Computed values

Calculations on Cu2FeMnTe4 (P-42m) with DFT-HSE06 (remark: not the ground state; doubtful: it includes the strain energy of another functional's geometry) yield an enthalpy of formation of -0.17 eV/atom.

Calculations on CdNi3O7 (R-3) with DFT-HSE06 yield an enthalpy of formation of -0.77 eV/atom.

With DFT (LDA), we obtain for HfAu2Zn (Fm-3m) an enthalpy of formation of -0.53 eV/atom.

Calculations on PdNbTi2 (P4/mmm) with DFT-HSE06 (remark: doubtful: it includes the strain energy of another functional's geometry) yield an enthalpy of formation of -0.35 eV/atom.

Calculations on Cd3BeTe4 (P-43m) with LAK yield an enthalpy of formation of -0.52 eV/atom.

With r2SCAN+SOC, we obtain for Zn2Pt2Ti (C2/m) (remark: doubtful: it includes the strain energy of another functional's geometry) an enthalpy of formation of -0.66 eV/atom.

With DFT-PBEsol, we obtain for Co3NiAu2Cu2N2 (Fmmm) an enthalpy of formation of -0.01 eV/atom.

With optPBE-vdW, we obtain for TiW2NbSe8 (P-6m2) an enthalpy of formation of -0.72 eV/atom.

With rVV10, we obtain for a freestanding sheet of VHfS2Se2 (C2/m) (1-layer-thick film) an enthalpy of formation of -1.01 eV/atom.

Calculations on SnPb2CaTe4 (P2/m) with MACE-MPA-0 (machine-learned potential) yield an enthalpy of formation of -0.70 eV/atom.

With WC, we obtain for Cu3La3Mg3As5P (P31m) (remark: doubtful: it includes the strain energy of another functional's geometry) an enthalpy of formation of -0.82 eV/atom.

Calculations on CuNiPdLa2 (P2_1/m) with SOGGA (remark: doubtful: it includes the strain energy of another functional's geometry) yield an enthalpy of formation of -0.37 eV/atom.

With SevenNet-l3i5 (machine-learned potential), we obtain for KBr3 (P-1) an enthalpy of formation of -1.02 eV/atom.

With DFT-HSE06, we obtain for GaB4P4Sb (I-4) an enthalpy of formation of -0.23 eV/atom.

Calculations on PdIrHf2 (C2/m) with DFT-r2SCAN yield an enthalpy of formation of -0.89 eV/atom.

Calculations on Cu2Ag (I4/mmm) with DFT-HSE06 (remark: doubtful: it includes the strain energy of another functional's geometry) yield an enthalpy of formation of 0.08 eV/atom.